DFT results

According to ωB97M-V//ωB97X-D3(BJ), the gas-phase dissociative electron attachment e⁻ + Al(iPr)3 → Al(iPr)2 + iPr⁻ (remark: not checked against measurements) has a thermochemical threshold E_th(0 K) of 3.39 eV.
According to CCSD(T)//ωB97X-D3(BJ), the gas-phase ion-pair formation e⁻ + AlH(nBu) → Al(nBu)⁺ + H⁻ + e⁻ (remark: not checked against measurements) has a thermochemical threshold E_th(0 K) of 8.57 eV.
At the B2GP-PLYP-D3(BJ)//ωB97X-D3(BJ) level, the gas-phase dissociative electron attachment e⁻ + InMe2(NHtBu) → InMe2⁻ + NHtBu (remark: not checked against measurements) shows a thermochemical threshold E_th(0 K) of 1.81 eV.
According to r²SCAN-D4//ωB97X-D3(BJ), the gas-phase electron-impact dissociative ionization RuBr(CO)2 + e⁻ → CO⁺ + RuBr(CO) + 2e⁻ (remark: not checked against measurements; a ground state's spin is unsure) has a thermochemical threshold E_th(0 K) of 16.39 eV.
At the B2GP-PLYP-D3(BJ)//ωB97X-D3(BJ) level, the gas-phase ion-pair formation e⁻ + MoClI → MoCl⁺ + I⁻ + e⁻ (remark: not checked against measurements) shows a thermochemical threshold E_th(0 K) of 7.88 eV.
According to ωB97M-V//ωB97X-D3(BJ), the electron-induced ion-pair dissociation of gaseous AlH(NH3) into NH3⁺ and AlH⁻ (remark: not checked against measurements) has a thermochemical threshold E_th(0 K) of 10.55 eV.
At the B2GP-PLYP-D3(BJ)//ωB97X-D3(BJ) level, the gas-phase ion-pair formation e⁻ + GaCl(NMe3) → Ga(NMe3)⁺ + Cl⁻ + e⁻ (remark: not checked against measurements) shows a thermochemical threshold E_th(0 K) of 5.95 eV.
At the ωB97M-V//ωB97X-D3(BJ) level, the gas-phase dissociative electron attachment e⁻ + Ti(NH2)(NMe2) → Ti(NMe2)⁻ + NH2 (remark: not checked against measurements; a structure keeps a stray imaginary mode) shows a thermochemical threshold E_th(0 K) of 3.28 eV.